At the PET-OMat-S (machine-learned potential) level, IrCo3Ni (Imm2, no. 44) shows a Hill shear modulus of 103.4 GPa, a Hill-averaged Young's modulus of 253.8 GPa, a ν_VRH of 0.227, a longitudinal sound velocity vl (polycrystalline) of 4.900 km/s, a transverse wave speed cT in a polycrystalline solid of 2.912 km/s and a θD^el of 423.5 K.